Computed values

| Compound | Functional | Remark | Result |
|---|---|---|---|
| amorphous SiO2/largely crystalline HfO2 with an oxide layer of 50% Mg and 50% W, at 3.6×10¹⁴ cations/cm² | r2SCAN meta-GGA | a learned potential made the glass; this method failed its lab check | threshold shift -0.209 V; added thickness 1.501 Å; energy per cation from its crystalline oxide 0.182 eV |
| WSi₂ in contact with Si(110), with Bi segregated at the interface | r2SCAN meta-GGA | - | interface energy 1.90 J/m² |
| a-SiO₂/largely crystalline HfO₂ with a mixed NdO_x–DyO_x layer (75% Nd, 25% Dy) | r2SCAN with HSE06's opening | a learned potential made the glass; 4f levels left out | computed slab gap 4.940 eV |
| monolayer ZrS₂ stacked on monolayer ZrSeS | r2SCAN+rVV10 with HSE06 band edges | this method failed a lab check: barrier for holes | hole barrier from the lower sheet into the upper 0.742 eV |
| In0.8125Ga0.1875As0.9375Sb0.0625/GaSb on GaSb(001) | HSE06+SOC | - | electron barrier from the first layer into the second 0.860 eV; hole barrier from the first layer into the second -0.450 eV; computed first layer's gap 0.179 eV; computed second layer's gap 0.589 eV |
| a-Be₀.₈Ti₀.₂O₁.₂ gate dielectric on InGaAs₂ | dielectric-dependent PBE0 | a learned potential made the glass; this method failed its lab check | computed insulator gap 6.125 eV |
| P6₃mc BeO(101̄0) with a P4/mmm CoPt(101) overlayer | r2SCAN+rVV10 with HSE06 band edges | this method failed a lab check: a barrier's change between two metals on one substrate | electron barrier 5.33 eV; hole barrier 4.27 eV |
| MnSb in contact with diamond(110) | r2SCAN with HSE06 band edges | this method failed its lab check | electron barrier 4.06 eV; hole barrier 1.23 eV |
| Ru₂Si in contact with Si(111), with Sb segregated at the interface | r2SCAN meta-GGA | - | interface energy 0.31 J/m² |
| Rh2P on SiGe(110) | r2SCAN meta-GGA | - | interface energy 0.35 J/m² |
| monolayer WS2 on NbSe2 | r2SCAN+rVV10 with HSE06 band edges | this method failed a lab check: a barrier's change between two contacts, against spectra | electron barrier 1.731 eV; hole barrier 0.336 eV |
| P4/nmm TaMoN(001)/C2/m Ni₃Sn₄(001) junction | r2SCAN+rVV10 | - | work of separation 1.71 J/m²; shortest distance across 2.04 Å; contact potential -1.79 eV |